Computed values

| Crystal | System | Theory | Mean nearest-neighbour (NN) spacing [angstrom] | z_max − z_min of the atomic positions [angstrom] | Minimum distance d_min from a substitution site to any atom in the rest of the slab [angstrom] |
|---|---|---|---|---|---|
| Sr2Sb2Te | (101) film, about 12 Å thick (on the ordered crystal's own axes), with As for the outermost Sb | PBEsol | 3.058 | 10.81 | 2.772 |